Compound	Space group	System	Theory	Remark	Result	experimental value
monoclinic Sc₂Fe₂CSn₂	C2/m, monoclinic	moments aligned ferromagnetically	LAK	-	net magnetization 0.80 μB per atom	-
Cu4Zr2Te5S	Cm	-	rev-vdW-DF2	doubtful: it includes the strain energy of another functional's geometry	formation energy -0.58 eV/atom	-
trigonal Hg₃Zn₃SSe₅	P3m1, trigonal	+1.2% isotropic strain within the (0001) plane	Stillinger-Weber (force field)	-	strain energy E_s 2.544 meV/atom; ⟨σ_∥⟩ (tension positive) 1.367 GPa	-
tetragonal Sn₆Ge₂TeSe₇	I4/mmm, tetragonal	-	r2SCAN meta-GGA	-	a 5.969 Å; lattice parameter c 23.93 Å; density ρ 5.990 g cm⁻³; mean nearest-neighbor separation 2.931 Å	-
orthorhombic AuCu₅	Pmmn, orthorhombic	ε_[001] = +1.5%, uniaxial	PET-OMat-S (machine-learned potential)	-	strain energy E_s 0.786 meV/atom; axial stress under uniaxial loading (tensile positive) 1.259 GPa	-
rhombohedral NaTbO₂	R3̄m, rhombohedral	-	MACE-MPA-0 (machine-learned potential)	-	stiffness matrix element C44 33.87 GPa; Poisson's ratio (Voigt–Reuss–Hill average) 0.236; longitudinal sound speed in the polycrystalline material 4.947 km s⁻¹; speed of sound (shear waves, polycrystal) 2.907 km s⁻¹; Debye temperature from elastic wave velocities 393.9 K	-
hexagonal In₂TeSe	P6̄m2, hexagonal	P6̄m2-type order, 0% pairs of dissimilar atoms	r2SCAN+D3(BJ)	-	formation energy -0.54 eV/atom	-
Fe3Al	Fm-3m	-2% biaxial strain in the (111) plane	SCAN+rVV10	-	electronic density of states near the Fermi level (within about 0.2 eV) 0.933 states/eV per atom; average electron speed at the Fermi level 2.926 10⁵ m/s; spin polarization ratio near the Fermi energy -60.83 %; maximum local spin moment 2.458 μ_B	unstrained Fe3Al (D03, Fm-3m): ordered moment 2.14 μB (for Fe, the other Fe site, not Fe1)